Calculated properties

## amorphous SiO2 with 4.1 OH per nm², reaction O-H* + HfCp(NMe2)3 → O-Hf(C5H5)(NMe2)2* + HNMe2 (HfCp(NMe2)3 = (cyclopentadienyl)tris(dimethylamido)hafnium) at a full inhibitor layer of butylphosphonic acid (bound by BuPO3H2 + OH* → PC4H10O3* + H2O; 3.4 per nm²), 1.45 nm² cell
optB88-vdW//r²SCAN+rVV10 results
remark: not checked against measurements; from a constrained structure, not a true saddle; one patch of a glass that a learned potential made; the slab has a lower form; the true top may be higher
transition-state energy (relative to the separated reactants): 1.30 eV
activation barrier (from the adsorbed state): 2.44 eV
shift of the transition-state energy by the inhibitor (inhibited less uninhibited surface, each at its best site): 3.21 eV

## free-standing HfO2 slab (parent phase: cubic Fm-3m, orientation: (110), cation layers: 8), 36 Å² surface cell, 2 H2O added to each of the top and bottom faces
r²SCAN+rVV10 results
remark: not checked against measurements; the film left that phase as it relaxed, and what it became depends on the search
mean bond length of O bound to 3 cations (at the surface): 2.08 Å
mean Bader charge of O bound to 3 cations (at the surface): -1.30 e
mean bond length of OH bound to 1 cation (at the surface): 2.08 Å
mean Bader charge of OH bound to 1 cation (at the surface): -0.70 e
mean bond length of OH bound to 2 cations (at the surface): 2.23 Å
mean Bader charge of OH bound to 2 cations (at the surface): -0.71 e

## low-density non-crystalline InGaZnO4 (mass density 5.24 g/cm³), Ga atom (bonded to 4 O; 2.99 Å from the defect) at interstitial H (charge -1; as a hydroxyl; nearest metals Ga at 2.3 Å, Zn at 2.6 Å, Ga at 2.7 Å, Ga at 3.0 Å and In at 3.6 Å)
r2SCAN results
remark: such values missed their lab check; a learned potential made the glass; metals trap two of the electrons, and in HSE06 such forms are almost never as stable as charge +1
quadrupole coupling C_Q of ⁷¹Ga: 13.3 MHz
field-gradient asymmetry η: 0.12

## CSi [P63mc, No. 186], polytype 4H, tensile axis [0001], other σij = 0
HSE06 on r²SCAN geometries results
remark: on a coarse k-mesh that may miss the band edges
band gap (at r2SCAN's highest stress): 2.57 eV

## addition reaction MoO2F2 + SiH4 → Mo(SiH3O)(OH)F2 in the gas phase
PBE0-D3(BJ)//ωB97X-D3(BJ) results
remark: not checked against measurements
reaction enthalpy at 298 K: -34.5 kJ/mol

## gaseous GaOI, name: iodooxogallium
B2GP-PLYP-D3(BJ)//ωB97X-D3(BJ) results
remark: not checked against measurements; probably a little low, as the bonds to iodine come out too short
vertical electron affinity: 0.81 eV
anion vertical detachment energy: 2.68 eV

## rutile GeO2, vacancy–F complex (VGe–FO), charge -2, spin 1/2, about Cs symmetry, nucleus: F with 2 Ge at 1.90 to 1.91 Å, part of the defect, 3.97 Å from the atom with the most spin
HSE06 results
remark: in a test radical the isotropic part was over 25% off the all-electron value
isotropic ¹⁹F hyperfine coupling a: -0.15 MHz
axial ¹⁹F hyperfine coupling b (A∥ = a + 2b): 1.05 MHz

## zinc-blende GaAs [F-43m], interstitial B
r²SCAN with HSE06 band edges results
remark: a lower state may be missing; a charge may not be stable; such peaks were too low in GaN
emission peak if radiative (hole capture at charge 0): 0.44 eV

## N2H4 on Ru(0001)
rev-vdW-DF2 results
remark: this method missed its lab check on binding energies
harmonic free energy of adsorption at 10 Pa (200 °C): -0.45 eV
harmonic free energy of adsorption at 10 Pa (300 °C): -0.19 eV
harmonic free energy of adsorption at 10 Pa (400 °C): 0.06 eV

## isolated neutral B–Xe atom pair, lowest-energy electronic state found
scalar-relativistic r²SCAN results
highest occupied orbital energy (2.8 Å apart): -4.16 eV
highest occupied orbital energy (3 Å apart): -4.28 eV

## adsorbate-free rutile SnO2(110), etch step Cl2(g) → Cl (on 1 O) + Cl (on 1 Sn) (Cl2 breaking its Cl-Cl bond), A_cell = 1.29 nm²
RPBE//r²SCAN+rVV10 results
remark: not checked against measurements; sensitive to the slab's thickness
activation barrier (from the adsorbed state): 0.29 eV
transition-state energy (relative to the separated reactants): 0.25 eV
reverse barrier: 0.57 eV

## bilayer of H-WSTe (Te-W-S from the bottom) on WSe2 sliding from AbA BaB to AbA CbC stacking, bottom-up stacking notation, uppercase anions, strained into a commensurate 1×1 cell
HSE06-D3(BJ) on r²SCAN+rVV10 geometries results
remark: not checked against measurements
change in the electrostatic potential step (vacuum above minus below): 19.0 mV
switchable 2D polarization (half the magnitude of the change in the vertical dipole per area): 0.084 pC/m

## Al2O3 [R-3c, No. 167], corundum lattice, stretched along [0001] with full lateral and shear relaxation
r2SCAN results
Young's modulus (at small strain): 465 GPa

## reaction C2H5* + O* → CH3CH* + OH* on the Ir(211) surface
RPBE//rev-vdW-DF2 results
activation barrier from the separately adsorbed reactants: 1.47 eV

## N_O in amorphous In-Ga oxide (In:Ga = 2:1), O site with d(O–Ga) = 1.85 Å and d(O–In) = 2.07, 2.11 Å in the defect-free cell
HSE06 results
remark: a learned potential made the glass; not checked against measurements, and a related check on crystals missed; one site in one model; may include the glass's own relaxation
transition level above valence band (+1/-1): 1.66 eV

## 5-atom Pt cluster on the Ag(111) surface, lowest-energy structure found, unreacted with the surface
r²SCAN+rVV10 results
remark: this method missed its lab check; a larger cell may hold a lower, longer shape; rests on an intact structure that is metastable against reacting with the surface
binding energy per atom against isolated adatoms (positive if bound): 0.84 eV
energy to detach one atom as an isolated adatom: 1.36 eV
energy per atom relative to the bulk metal: 1.22 eV
binding energy per atom against free atoms (positive if bound): 4.89 eV
energy to split into adsorbed clusters of 3 and 2 atoms: 1.71 eV